[r²SCAN] Hf2ZrGeO8 in I-4: lowest q = 0 optical phonon frequency ν_opt (minus sign if imaginary) = 108.7 cm⁻¹